Computed values

1. amorphous SiO2 with 4.1 OH per nm², band of the O-H stretch of hydrogen-bonded OH bonded to Si (the lower in wavenumber of 2 such; one mode per cell) at the reacting site before the step O-H* + SiMe3(NMe2) → O-SiMe2(NMe2)* + CH4, 1.5 nm² cell: PBEsol (remark: not checked against measurements; one small patch, and a learned potential made the glass; rough, from few k-points) I_IR per cell (in-plane, x + y) 2600 km/mol
2. (2×1) Si(001) with H termination everywhere else, band of the umbrella of GeH3 bonded to Si (mixed with the umbrella of GeH3 bonded to Ge; one mode per cell) at the reacting site after the step Ge2H6(g) → GeH3* + GeH3* (at neighbouring atoms of two dimers in one row (bare Si and bare Ge)), slab model with a cell area of 2.4 nm²: r²SCAN+rVV10 (remark: not checked against measurements; this method's intensities are noisy on Si and Ge, and weak ones by twofold or more; the product may have lower forms) integrated IR absorption intensity per cell, polarised along the surface normal 170 km/mol
3. NH2/NH-terminated β-Si3N4(0001) (6.0 NH2 nm⁻², 6.0 NH nm⁻²), band of the antisymmetric N-H stretch of weakly hydrogen-bonded NH2 bonded to Si (9 modes per cell), slab model with a cell area of 1.5 nm²: PBEsol (remark: not checked against measurements) integrated IR absorption intensity per cell, polarised along the surface normal 70 km/mol